Compound; Theory; Remark; 0 K thermochemical threshold energy [eV]
AlHBr⁻ + H dissociation channel of electron attachment to an isolated AlH2Br molecule; ωB97M-V//ωB97X-D3(BJ); not checked against measurements; 1.81
the gas-phase ion-pair formation e⁻ + PHBr → PH⁺ + Br⁻ + e⁻; CCSD(T)//ωB97X-D3(BJ); not checked against measurements; 9.50
the gas-phase dissociative ionization e⁻ + TiF4(NHMe2) → TiF4 + HNMe2⁺ + 2 e⁻; PBE0-D3(BJ)//ωB97X-D3(BJ); not checked against measurements; 8.95
gas-phase dissociative ionization e⁻ + Mn(MeCp) → Mn + MeCp⁺ + 2 e⁻; r2SCAN-D4//ωB97X-D3(BJ); "not checked against measurements; a ground state's spin is unsure"; 10.59